DFT results

DFT (PBE) predicts that PdNi [P-3m1, no. 164] (-1.5% [1-100] uniaxial strain) has a lattice constant a of 2.668 Å, a lattice constant c of 8.550 Å, a density of 10.29 g/cm³, a mean distance to the nearest neighbour of 2.535 Å, a shortest distance from Pd to its first shell of neighbours of 2.636 Å and a longest distance from Pd to its first shell of neighbours of 2.864 Å.
DFT (PBEsol) predicts that AgW₃ [Cmmm, no. 65] (at p = 3 GPa) has a lattice constant a of 3.177 Å, a lattice constant b of 4.367 Å, a lattice constant c of 9.070 Å, a density of 17.40 g/cm³, a mean distance to the nearest neighbour of 2.700 Å and a shortest distance from W to its first shell of neighbours of 2.700 Å.